Simulation summary

With LDA (VWN), we obtain for beta1-Cu3Al (ε_biax = +2.4% in the (001) plane) a calculated band gap of 0.00 eV.
Calculations on Al2PSb (P-4m2) (+2.4% uniaxial strain along [110]) with GW (G0W0 from PBE) yield a calculated band gap of 1.14 eV.
With PBE0, we obtain for NaNCO (No. 160) a calculated band gap of 6.65 eV.
When unstrained GaAs (cubic, F-43m) is measured, the band gap is 1.42 eV (direct). Calculations on zinc-blende gallium arsenide (No. 216) (ε_biax = -3% in the (001) plane) with PW91 yield a calculated band gap of 0.55 eV.